Computed values

PET-OMat-S (machine-learned potential) predicts that orthorhombic Cu5Pt2Ni (space group Pmmm, orthorhombic) (remark: without LO-TO splitting) has a highest optical phonon frequency at Γ of 254 1/cm.

WC gives HfAgZn2 (space group Fm-3m) (remark: without LO-TO splitting) a highest optical phonon frequency at Γ of 187 1/cm.

MACE-MPA-0 (machine-learned potential) gives orthorhombic Co2Fe5Mn (space group Pmmm, orthorhombic) (remark: without LO-TO splitting) a highest optical phonon frequency at Γ of 279 1/cm.

DFT (PBEsol) predicts that RhPt5Cu4 (space group P4/mmm) (remark: without LO-TO splitting) has a highest optical phonon frequency at Γ of 238 1/cm.